Computed values

BaCdF₄ [P4/mmm, #123] | PBEsol (remark: doubtful: the cell and its end members may not have kept one structure) | mixing enthalpy with respect to Fm3̄m CdF₂ and Fm3̄m BaF₂: 69.00 meV atom⁻¹